amorphous Si3N4 with surface densities of 4.3 NH2 and 4.3 NH per nm², reaction NH2* + nPrCOOH → C4H7O2* + NH3 (nPrCOOH = butanoic acid), 1.16 nm² cell, gas at 10 Pa / transition-state theory on ωB97M-V//r²SCAN+rVV10 (remark: r2SCAN+rVV10 missed its lab check on sticking probabilities; its edge-sharing tetrahedra may be unusually reactive; one patch of a glass that a learned potential made; the slab has a lower form) / log10 of the net rate per site in s⁻¹, ignoring competing reactions (150 °C) 0.5 / log10 of the net rate per site in s⁻¹, ignoring competing reactions (250 °C) 0.2 / log10 of the net rate per site in s⁻¹, ignoring competing reactions (350 °C) 0.0 / log10 of the net rate per site in s⁻¹, ignoring competing reactions (450 °C) -0.1
the gas-phase silylation ZrCl4 + Si2H6 → Zr(SiH3)Cl3 + SiH3Cl / PBE0-D3(BJ)//ωB97X-D3(BJ) (remark: not checked against measurements) / activation enthalpy at 298 K (from separated reactants, singlet path) 132.4 kJ/mol
a Si vacancy near the interface of SiO2 on the polar faces of 4H-SiC, 3.2 Å into the 4H-SiC from interface 1, the Si face, (0001), of 4H-SiC against SiO2, at a site bonded to 4 C / hybrid DFT (HSE06) (remark: one site in one model; this method missed its lab check) / transition level above valence band of amorphous SiO2 (-2/-3) 4.88 eV / transition level below conduction band of amorphous SiO2 (-2/-3) 2.59 eV
NiAl(110) (clean surface), MoCl5 adsorbed, 0.92 nm² cell, gas at 10 Pa / transition-state theory on rev-vdW-DF2//r²SCAN+rVV10 (remark: not checked against measurements) / log10 of the equilibrium fractional coverage by the intact molecule, ignoring reactions (250 °C) 0.0
initial complex formed between TaF5 and HCl in the gas phase before protolytic cleavage to TaClF4 and HF, singlet / PBE0-D3(BJ)//ωB97X-D3(BJ) (remark: not checked against measurements) / enthalpy at 298 K relative to the separated reactants -22.3 kJ/mol
bond-breaking step that turns adsorbed SiClF into adsorbed SiCl plus fluorine adatom on Co/Si-terminated CoSi(100) / RPBE//rev-vdW-DF2 (remark: not checked against measurements) / reaction energy (each species adsorbed separately) 0.23 eV
diamond (carbon), substitutional F dopant, charge +2, 1 unpaired electron, no free-carrier scattering, 1e20 defects/cm³ / r²SCAN + T-matrix and Boltzmann transport (remark: this method missed its lab check on dopants that give free carriers; leaves out scattering by the defect's spin or reorientation) / lattice thermal conductivity at 200 K 1230 W/(m K) / lattice thermal conductivity at 400 K 505 W/(m K) / lattice thermal conductivity at 600 K 417 W/(m K)
O vacancy near the o-Hf0.5Zr0.5O2(100)/a-SiO2 interface, 0.6 Å into the amorphous SiO2 from interface 1, at a site bonded to 1 Hf + 1 Si, Fermi level at the VBM of orthorhombic Hf0.5Zr0.5O2, against O2 molecules / DFT (r2SCAN) (remark: one site in one model; includes a wider rearrangement of the stack; not converged with the cell's size; not checked against measurements) / formation energy (charge +2) -1.41 eV